B2CaO6Sr2 (C2/m) / HSE06, with r²SCAN's spin-orbit correction / computed absorber energy bandgap (Eg) in the photodiode 5.69 eV
NdS4Tl5 (C2/m) / HSEsol, of the electrons alone, at long wavelengths / birefringence Δn 0.105 / refractive index 2.921
pre-perovskite PTO, carriers: holes / HSE06 with spin-orbit coupling where it matters, at 300 K / HSE06 hole DOS mass 1.11 m_0
BaMn2Bi2 (P-3m1), (10-10) surface / r²SCAN / surface energy σ 0.55 J m⁻²
Ag6CaGe2 (P-3m1), (0001) face / r²SCAN+rVV10 / surface energy σ 1.06 J m⁻²
Sb8Te9 (R-3m) / r²SCAN / crystal density 6.13 g/cm^3 / energy relative to competing phases -2 meV/atom / E_coh per atom 2.51 eV per atom
PtSi2Zr2 (Immm) / r²SCAN+rVV10 / formation energy from the elements -1.11 eV per atom
Mo2SeTe3 (P3m1) / r²SCAN with independent particles and HSE06's gap, at long wavelengths / long-wavelength birefringence in the independent-particle approximation 0.741 / static refractive index in the independent-particle approximation 3.90
GeO8Ti3 (Cmmm) / r²SCAN / formation energy from the elements -2.92 eV per atom
FeMg2O4 (Cmmm) / r²SCAN+U / net magnetic moment μ 0.00 Bohr magnetons per atom
Au2Pt3 (R-3m) / r²SCAN / current spin polarization P (majority minus minority) 0.00 % / lowest Drude plasma frequency in any crystal direction 5.81 eV / largest principal plasma frequency 7.12 eV / product of bulk resistivity and electron mean free path 6.7 10⁻¹⁶ Ω m² / product of bulk resistivity and mean free path along the most favourable axis 5.7 10⁻¹⁶ Ω m² / ρλ along the worst axis 10.2 10⁻¹⁶ Ω m²
Al2GeH2O6 (C2/c) / HSE / computed band gap Eg 6.30 eV
O14Pb3TeV2Zn3 (P321) / HSE / computed band gap Eg 4.25 eV [expt.: band gap 3.68 eV (trigonal)]
CoHf2V3 (R-3m) / r²SCAN+rVV10 / B0 178 GPa
wurtzite aluminum antimonide (P63mc) / r²SCAN+rVV10 / net magnetic moment μ 0.00 Bohr magnetons per atom
GeSTe (P21/c) / r²SCAN+D4 / phononic thermal conductivity κph parallel to the crystallographic a axis at room temperature from the BTE at the r2SCAN level 0.61 W/(m K) / κ_lat,b (300 K, BTE, r2SCAN) 0.99 W/(m K) / phonon thermal conductivity along the c axis at room temperature from r2SCAN Boltzmann transport calculations 1.60 W/(m K) / 4-phonon to total scattering rate ratio for heat-carrying modes (phonon BTE, r2SCAN, 300 K) 18.5 % / Λ50 at room temperature (phonon BTE, r2SCAN) 14.6 nm / isotopically pure average lattice thermal conductivity at room temperature (r2SCAN, BTE) 1.07 W/(m K)
Cu2GeSe4 (I-42m) / G0W0 from r²SCAN / hot-electron lifetime at 2 eV (G0W0) 8.7 fs / electron λ_inel (2 eV, G₀W₀) 2.8 nm / electron λ_inel (5 eV, G₀W₀) 1.0 nm / G0W0 hole lifetime at 2 eV 1.8 fs / inelastic scattering length of holes at 2 eV in the G0W0 approximation 0.261 nm
Al2SZr4 (I-42d), (112) face / r²SCAN / surface energy σ 1.45 J m⁻²
Cu2HgPbS2Te2 (C2) / r²SCAN+rVV10 / formation energy from the elements -0.19 eV per atom
N2OTi6 (P-31m) / r²SCAN / r2SCAN square-wire resistivity ρ (w = 8 nm, T = 300 K, any SOC correction included) 45.3 μΩ-cm / Drude momentum relaxation time of electrons at room temperature in r2SCAN, with any spin-orbit coupling correction included 10.5 fs / resistivity due to phonon scattering at 77 K, calculated with Ziman's formula 3.39 μΩ-cm / unscreened free-carrier plasma energy (r2SCAN meta-GGA, any SOC correction included) 3.05 eV / relative increase in electron-phonon resistivity with temperature at room temperature in r²SCAN (spin-orbit correction included, if any) 0.438 % per K / ρ_max/ρ_min over directions (r2SCAN, SOC-corrected where applicable) 1.78
OSc4Zr (C2/c) / r²SCAN / volume 19.9 Å^3/atom
Ti3W (P21/m) / Eliashberg theory (on r²SCAN's linear response, with PBEsol's spin-orbit correction) / Sommerfeld coefficient γ (r2SCAN, SOC-corrected where applicable) 28.75 mJ/(mol K²) / superconducting transition temperature from anisotropic Eliashberg theory in r2SCAN, including any correction for spin-orbit coupling 14.9 K / electron-phonon coupling constant λ 1.16 / superconducting critical temperature Tc (isotropic Migdal–Eliashberg, r2SCAN, with any spin–orbit coupling correction) 14.1 K / relative spread of the superconducting gap over the Fermi surface (r2SCAN, with any SOC correction) 33 % / clean-limit London penetration depth (r2SCAN, with any spin-orbit correction) 77 nm
Al2O12Sn4 (P-1) / r²SCAN+rVV10 / volume 14.2 Å^3/atom
Ba2CrO5 (C2/m) / r²SCAN0 / formation energy from the elements -2.40 eV per atom
Li2TiO3 (C2/m), (131) surface / r²SCAN / surface energy σ 0.87 J m⁻²
Bi2In5Te (Fmm2) / r²SCAN, with independent particles / extinction coefficient k of the film at 193 nm 1.94 / film refractive index at 193 nm 0.70
CdAl4Sb4S (R3m) / HSE / formation energy from the elements -0.40 eV per atom
RbNa2HoI6 (C2) / r²SCAN+rVV10 / volume 44.1 Å^3/atom
Nb3Sn2Ta3 (R32), (10-11) face / r²SCAN / work function Φ 3.87 eV
wurtzite MgSe (P63mc) / HSE / lattice contribution to the a-axis thermal conductivity at room temperature (HSE06 + BTE) 22.23 W/(m K) / lattice thermal conductivity along the b axis at room temperature from the Boltzmann transport equation with HSE06 22.23 W/(m K) / component of the lattice thermal conductivity tensor along c at room temperature (DFT-HSE06, BTE) 26.36 W/(m K) / thermal-conductivity-weighted median phonon mean free path at room temperature from HSE06 BTE calculations 85.3 nm / directionally averaged lattice thermal conductivity κL of the isotopically pure crystal at room temperature from the HSE06 phonon BTE 25.82 W/(m K) / relative contribution of four-phonon processes to the scattering of heat-carrying modes at room temperature, from the Boltzmann transport equation with HSE06 18.0 %
HfO2 (Pca21) / GGA-PBEsol / RMS radius of the self-trapped hole 1.86 Å / hole self-trapping energy EST (polaron equations) 0.56 eV
Se4TeZn5 (I-4m2) / ensemble Monte Carlo (on r²SCAN's valleys corrected by HSE06) / transient electron drift velocity averaged over the initial 50 nm at 100 kV/cm 3.47 10⁷ cm/s / electron drift velocity at 100 kV/cm 0.79 10⁷ cm/s